Calculated properties

Fr4AuBr3 (Cmmm) by r2SCAN+rVV10 => a-axis electron effective mass 0.43 m_0, effective mass of electrons along the crystallographic c axis 0.45 m_0, electron effective mass along b 2.3 m_0
C6H24Br2N4O2 (P21/c) by r2SCAN+rVV10 => electron m* at 2° relative to the a axis 0.69 m_0, electron effective mass along b 0.91 m_0, electron effective mass at 2° from c* 1.7 m_0
AcAlF6 (R-3m) by DFT (r2SCAN) => electron mass m* in the basal (ab) plane 0.47 m_0, effective mass of electrons along the crystallographic c axis 0.43 m_0
apatite-type Sr5V3O12Cl by DFT (r2SCAN) => electron mass m* in the basal (ab) plane 24 m_0, effective mass of electrons along the crystallographic c axis 7.9 m_0
Y2PoS2 (P-3m1) by r2SCAN+rVV10 => electron mass m* in the basal (ab) plane 0.52 m_0, effective mass of electrons along the crystallographic c axis 0.82 m_0
K3AgMg2F9 (C2/m) by DFT (r2SCAN) => electron effective mass along b 7.4 m_0
Li3Pb2PaS6 (C2/m) by DFT (r2SCAN) => electron effective mass along b 26 m_0, electron mass 12° off the [10−1] direction 42 m_0
LaAgOSe (P4/nmm) by DFT (r2SCAN) => electron mass m* in the basal (ab) plane 0.31 m_0, effective mass of electrons along the crystallographic c axis 0.37 m_0
Gd3BiO7 (P-1) by DFT (r2SCAN) => effective mass of electrons at an angle of 32° to the crystallographic b axis 0.72 m_0, electron m* at 28° relative to the a axis 0.86 m_0, effective mass of electrons (42° from the normal to the a–c plane) 1.0 m_0
BiRhO3 (Cmcm) by DFT (r2SCAN) => a-axis electron effective mass 0.58 m_0, electron effective mass along b 0.74 m_0, effective mass of electrons along the crystallographic c axis 0.85 m_0
Sr3YbRhO6 (R-3c) by DFT (r2SCAN) => effective mass of electrons along the crystallographic c axis 18 m_0
K2BaCaCl6 (P21/c) by r2SCAN+rVV10 => electron effective mass along b 0.43 m_0, CB effective mass me* at 3° from the a* direction 0.45 m_0, conduction-band effective mass at 3° from the c axis 0.46 m_0